When a monoclinic HfTe3(001)/tetragonal BiOCl(001) stack is calculated with r2SCAN+rVV10 with HSE06 band edges (remark: this method failed a lab check: a barrier's change between two metals on one substrate), the electron barrier height is 0.201 eV and the hole barrier height is 3.16 eV.